K2InH5 in No. 123 by PBEsol+D3(BJ) → formation energy -0.10 eV per atom
Sc2InGa2N5 in C2/m, on the lattice of Sc2InAl2N5 by WC → calculated bandgap 1.84 eV
ScHfP2 in I41/amd by r2SCAN+SOC → average volume per atom 18.2 A^3/atom
V5Si in No. 65 by PET-MAD-S 1.6 (machine-learned potential) → average volume per atom 13.2 A^3/atom
SrIn4 in I4/mmm by PET-MAD-S 1.6 (machine-learned potential) → min. optical phonon freq. at Γ (imag. as negative) 15.14 cm-1
KRbLi2S2 in P4mm by DFT (PBEsol) → formation energy -1.24 eV per atom
ordered Ba0.5Ca0.5AgAs in No. 164 by r2SCAN meta-GGA → lattice constant a 4.549 angstrom, lattice parameter c 8.321 angstrom, crystallographic density Dx 6.045 g cm⁻³, nearest-neighbor distance averaged over all atoms 2.857 angstrom, shortest Ag nearest-neighbour distance 2.632 angstrom, longest Ag–neighbour distance in the first coordination sphere 2.632 angstrom
MgHgSe2 in P-4m2, +2.4% biaxial strain in the (001) plane by DFT (PBEsol) → min. optical phonon freq. at Γ (imag. as negative) 40.21 cm-1, orientation-averaged phonon thermal conductivity at 300 K 2.082 W/m-K, lattice thermal conductivity perpendicular to the c axis at 300 K 2.364 W/m-K, c-axis κ_lat at 300 K 1.517 W/m-K, mean κ_lat of the monoisotopic crystal at T = 300 K 2.101 W/m-K
MgCdZnTeSe2 in Pm by PET-OMat-S (machine-learned potential) → bulk modulus 43 GPa
Cu2HgGeS2Te2 in Fmm2, -0.8% biaxial strain in the (010) plane by PET-OMat-S (machine-learned potential) (remark: without LO-TO splitting) → highest phonon wavenumber at q = 0 (without LO–TO splitting) 304 cm-1
In4AlPBi4 in No. 119 by PET-OMAD-S (machine-learned potential) → average volume per atom 33.9 A^3/atom
B3N2Sb in No. 115 by SCAN (remark: doubtful: it includes the strain energy of another functional's geometry) → formation energy -0.10 eV per atom
La2AsTe in No. 166 by DFT (PBEsol) → min. optical phonon freq. at Γ (imag. as negative) 101.8 cm-1
Hg4S3Se in I4/mmm by vdW-DF-C09 → min. optical phonon freq. at Γ (imag. as negative) 29.58 cm-1
Ca2SrWO6 in No. 12 by HSE06 hybrid DFT → bulk modulus 114 GPa
HfGe2 in No. 63, -1% uniaxial strain along [001] by MACE-MPA-0 (machine-learned potential) → min. optical phonon freq. at Γ (imag. as negative) 74.46 cm-1